Within r²SCAN+rVV10, BaSrMgSbP (010) (No. 36) (Ba-terminated, with P beneath) is found to have a surface energy of 0.8 J/m².